According to TM, a (110)-oriented surface of NbMnRuIr in F-43m (film 6.5 angstroms in thickness) has an E_vac − EF of 4.7 eV.
According to r²SCAN, a (100)-oriented surface of Ir5Co4 in I4/mmm (film 7.8 angstroms in thickness) (remark: not the ground state) has an E_vac − EF of 4.6 eV.
At the optB88-vdW level, a neutral H monovacancy (V_H) in a sheet of LuHCl (24-atom supercell) (remark: doubtful) shows an E_vac − EF of 3.9 eV.
At the HSE level, the (110) surface of Fe5Pt2Pd2Ni in P4mm (7.5 Å film) shows an E_vac − EF of 4.5 eV.
At the HSE level, the (001) surface of Ta2Cr in I4/mmm (14.5 Å film) shows an E_vac − EF of 4.2 eV.
At the GGA-PBEsol level, a (001)-oriented surface of MgCo4Sn6 in I-42m (film 14.0 angstroms in thickness) shows an E_vac − EF of 4.6 eV.
According to rev-vdW-DF2, a thin (101)-oriented layer of LaSc5Zn4 (≈10-Å-thick layer with the outermost Sc substituted by Hf, indices in the ordered crystal's lattice basis) has an E_vac − EF of 3.8 eV.
At the HSE level, a (100)-oriented surface of UBC in Cmcm (film 3.6 angstroms in thickness) (remark: doubtful) shows an E_vac − EF of 3.0 eV.
According to TM, the (10-10) surface of TiNi2Si6 in P-3m1 (12.8 Å film) has an E_vac − EF of 4.8 eV.
According to r2SCAN+rVV10, a (0001)-oriented surface of Sc4Ir2Rh in R-3m (film 14.6 angstroms in thickness) has an E_vac − EF of 2.9 eV.
At the HISS level, a (100)-oriented surface of Ti4NbGe3 in I4/mcm (film 10.0 angstroms in thickness) shows an E_vac − EF of 4.2 eV.
At the r2SCAN+D3(BJ)+SOC level, the (101) surface of CaRhBi2 in P4/nmm (8.2 Å film) shows an E_vac − EF of 4.0 eV.
At the r²SCAN level, a (10-10)-oriented surface of IrNi in R-3m (film 3.8 angstroms in thickness) shows an E_vac − EF of 4.9 eV.
At the r2SCAN+SOC level, a (110)-oriented surface of TaAu2Cu in P4mm (film 6.1 angstroms in thickness) shows an E_vac − EF of 4.6 eV.
According to r²SCAN, a (100)-oriented surface of Sc4TiO4Se4 in C2/m (film 19.7 angstroms in thickness) has an E_vac − EF of 4.0 eV.
According to r2SCAN+D3(BJ)-ATM, a neutral Te monovacancy (V_Te) (next to 1 Hf and 2 Nb) in a sheet of Hf2NbTe6 (27-atom supercell) (remark: doubtful: the result may have an error that comes from the set-up or the analysis) has an E_vac − EF of 4.7 eV.
According to GGA-PBEsol, the (10-10) surface of Sc6Sn2Si in P-62m (13.3 Å film) has an E_vac − EF of 3.7 eV.
According to r²SCAN, a (110)-oriented surface of RuPt5 in P4/mmm (film 7.7 angstroms in thickness) has an E_vac − EF of 5.6 eV.
At the HSE level, an atomically thin sheet of WSnS4 in Pmmn (3-layer stack) shows an E_vac − EF of 6.2 eV.
According to GGA-PBEsol, a thin (110)-oriented layer of BaGa2Al4 (≈9-Å-thick layer with the outermost Ga substituted by Si, indices in the ordered crystal's lattice basis) has an E_vac − EF of 3.9 eV.
At the HISS+SOC level, a thin (100)-oriented layer of Ba2As (thickness t ≈ 10 Å) (remark: doubtful: this k-mesh is coarse for a metal) shows an E_vac − EF of 2.1 eV.
At the GGA-PBEsol level, a (11-20)-oriented surface of OsTlO3 in R-3 (film 10.9 angstroms in thickness) shows an E_vac − EF of 4.2 eV.
At the HSE level, a (10-10)-oriented surface of Mg6La2Ge3 in P-62m (film 14.2 angstroms in thickness) shows an E_vac − EF of 3.7 eV.
According to HSE, a (100)-oriented surface of MgCoGe in P4/nmm (film 17.3 angstroms in thickness) has an E_vac − EF of 4.2 eV.